We ran optB88-vdW on ordered Ba₀.₇₅Ca₀.₂₅Te (Cmmm) ((001)-plane biaxial strain: +2%, cell clamped out of plane) and found that its ΔE vs. the undeformed cell is 7.945 meV/atom and its avg. in-plane stress (+ = tension) is 1.451 GPa.